Calculated properties

When the aqueous cleavage of the Ti-O bond of Ti(OH)F2-OTi(OH)3 (a cluster model of TiO2) by HCl (3 further explicit waters, etchant at 1 mol/L, its parts already together, a path on which the metal first binds the new group) is calculated with B3LYP-D4/C-PCM (remark: this method missed its lab check; the vibrations don't confirm a saddle; the metal has fewer neighbors than in many solids, so may react far more easily than its film; the metal may hold too few waters; ωB97M-V's barriers on metals are below measured ones; forms with a further bridge, which can be much lower, were left out), the Gibbs free energy rise ΔG (25 °C, between the two barrier-defining points of ωB97M-V) is 36.5 kJ mol⁻¹.
We ran B3LYP-D4/C-PCM on the aqueous cleavage of the Si-O bond of Si(OSiH3)(OH)2-OSiH3 (a cluster model of SiO2) by H3PO4 (1 further explicit water, etchant at 1 mol/L, associative path) (remark: this method missed its lab check) and found that its Gibbs free energy rise ΔG (25 °C, between the two barrier-defining points of ωB97M-V) is 81.5 kJ mol⁻¹.